Formula & Space group & Theory & Zero-frequency electronic refractive index & Electronic dielectric constant & Index of refraction at 589 nm & Birefringence in the long-wavelength limit & 589 nm birefringence & Abbe coefficient \\
\hline
rhombohedral Ga$_{4}$B$_{6}$O$_{15}$ & R3, No. 146 & r2SCAN shifted to the HSE06 gap & 1.64 & 2.68 & 1.65 & 0.032 & 0.033 & 73 \\